First-principles data

Task: estimate the CCSD(T)//ωB97X-D3(BJ) result for the gas-phase dissociation AlMe(NHMe) → Al(NHMe) + CH3 (remark: not checked against measurements).
Answer: bond dissociation energy D_0 1.65 eV

Q: What does rev-vdW-DF2//r²SCAN+rVV10 give for the reaction Hf(NMe2)4 → HfC8H24N4(H)* (in which the surface's O-H bond parts, with what it took from the surface in brackets; Hf(NMe2)4 = tetrakis(dimethylamido)hafnium) at a full inhibitor layer of pyrrole (bound by pyrrole + OH* → C4H4N* + H2O; 3.3 per nm²) on amorphous HfO2 with 6.7 OH per nm² (1.19 nm² cell) (remark: not checked against measurements; from a constrained structure, not a true saddle; one patch of a glass that a learned potential made; the top may be a constrained point on the way into the layer)?
A: The TS energy relative to separated reactants is -0.46 eV and the increase in TS energy caused by the inhibitor, relative to the uninhibited surface, each at its best site is 1.42 eV.

Task: estimate the PBEsol on r²SCAN geometries result for one impact of a neutral 6.8 eV Xe atom on clean (111) surface of platinum (incident at 30° from the normal, on a line that passes 0.39 Å from Pt at the top and 0.99 Å from Pt 2.3 Å below the top, slab at 0 K, at the moment of the greatest force on the projectile) (remark: not checked against measurements; one trajectory, not a mean).
Answer: potential energy V (zero for the slab at rest with the projectile far away) 3.73 eV

Task: estimate the HSE06 result for N on O's site in amorphous In-Ga-Zn oxide (In:Ga:Zn = 3:1:1) (at an O site originally bonded to Zn at 2.07 Å, In at 2.12 Å, In at 2.16 Å, In at 2.22 Å) (remark: a learned potential made the glass; not checked against measurements, and a related check on crystals missed; a single hole may be bound too weakly; one site in one model).
Answer: correlation energy U including structural relaxation -0.64 eV

Q: What does PBE0-D3(BJ) on r²SCAN+rVV10 geometries give for one HF molecule in non-crystalline SiCN hydrogenated to 21 at.% H (cell formula Si₄₆N₃₂C₂₆H₂₈) (at one cell's bottleneck, centred 1.75 Å from the nearest atom of the undisturbed glass, closest contact F to H 1.82 Å) (remark: not checked against measurements; the glass is a bond-switching model; for the intact gas, which may also react with the glass; the gas reacts beyond the saddle; one of the path's saddles is unconfirmed, so the barrier may be too low)?
A: The overall permeation barrier along the optimal minimum-energy path (MEP) through the glass, referenced to the isolated gas species is 0.39 eV and the activation energy for diffusion, from the most stable site to the top of the easiest path through the glass is 1.10 eV.

Task: estimate the HSE06 result for a native Ga interstitial (Gaᵢ) in beta-gallium oxide (C2/m, no. 12) (charge +2, spin 1/2, about Cs symmetry, nucleus: O with 4 Ga at 1.90 to 2.12 Å, 1.9 Å from the atom with the most spin, mean of 2 alike) (remark: this charge is never the stable one).
Answer: ¹⁷O principal hyperfine coupling constant (smallest in magnitude) -66.1 MHz, principal component of A(¹⁷O) with the second-largest magnitude -66.3 MHz, largest-magnitude principal value of the ¹⁷O hyperfine tensor -96.0 MHz and core-polarization contribution to the ¹⁷O isotropic hyperfine coupling constant 7.03 MHz

Q: What does PBEsol on r²SCAN geometries give for a single interstitial Cu atom in a-Ta₅₀N₃₂O₁₈ (relaxed from the largest voids, mean over sites) (remark: the same calculation in r2SCAN missed its lab check; a learned potential made the glass; the glass settled further at some sites; single hops understate the barrier to diffusion)?
A: The minimum migration energy for one hop is 0.73 eV and the transition-state solution energy for the easiest hop, relative to bulk copper is 1.73 eV.

Q: What does DLPNO-CCSD(T)/CBS//B3LYP-D4 plus ωB97M-V/SMD solvation give for the cleavage of the Si–O bond by HF in water for the Si(OSiH₃)₃-OH cluster model of SiO₂ (3 further explicit waters, etchant at 1 mol/L, associative path) (remark: this method missed its lab check)?
A: The ΔG‡ at 25 °C (maximum rise in G from the reactants or any prior minimum) is 73.2 kJ/mol and the log₁₀(k_TST/s⁻¹) per bond (25 °C, [etchant] = 1 M) is 0.0.

Q: What does DD-PBE0 on HSE06 geometries give for Si-site As adjacent to Si-site Al (AsSi–AlSi) in α-quartz silica (charge -1, spin 1/2, about C1 symmetry, nucleus: O with 1 Si at 1.61 Å and 1 As at 1.75 Å, 1.75 Å from the atom with the most spin) (remark: this charge is never the stable one)?
A: The isotropic ¹⁷O HFCC is -27.8 MHz, the anisotropic ¹⁷O hyperfine coupling constant b (A∥ = a + 2b) is -7.17 MHz, the ¹⁷O CQ is -7.73 MHz and the integrated spin magnetization in the atom's Voronoi volume is 0.038 electrons.

Task: estimate the rev-vdW-DF2 result for Rh(acac)(CO)₂* on the Rh(111) surface (acac: acetylacetonate) (remark: this method missed its lab check on binding energies).
Answer: harmonic free energy of adsorption at 10 Pa and 200 °C -1.79 eV, harmonic free energy of adsorption at 10 Pa and 300 °C -1.47 eV and harmonic free energy of adsorption at 10 Pa and 400 °C -1.16 eV

Q: What does rev-vdW-DF2 give for 2L MoSe₂ (R-type, AbA BcB → AbA CaC sliding) (at +1% biaxial strain, sites lettered from the bottom, anions in capitals) (remark: not checked against measurements; sensitive to the choice of valence shells)?
A: The interlayer binding energy Eb is 22.40 meV Å⁻², the interlayer sliding barrier is 18.21 meV per unit cell, the interlayer sliding barrier per unit area is 1.900 meV Å⁻² and the critical shear stress for interlayer sliding is 500 MPa.

Task: estimate the transition-state theory on HSE06-D3(BJ)//r²SCAN+rVV10 result for the reaction MoO2Cl* + H2 → MoHO2* + HCl on amorphous Ta₂O₅ with 4.7 OH per nm² plus the O-MoO₂Cl* groups left by O-H* + MoO₂Cl₂ → O-MoO₂Cl* + HCl (1.27 nm² cell, gas at 10 Pa) (remark: not checked against measurements; one patch of a glass that a learned potential made; the precursor's own reaction is doubtful; the reference surface relaxed to a lower form; the slab has a lower form).
Answer: common logarithm of the net per-site reaction rate in s⁻¹ at 150 °C, competition from other reactions ignored -13.8, common logarithm of the net per-site reaction rate in s⁻¹ at 250 °C, competition from other reactions ignored -10.7, common logarithm of the net per-site reaction rate in s⁻¹ at 350 °C, competition from other reactions ignored -8.6 and common logarithm of the net per-site reaction rate in s⁻¹ at 450 °C, competition from other reactions ignored -7.2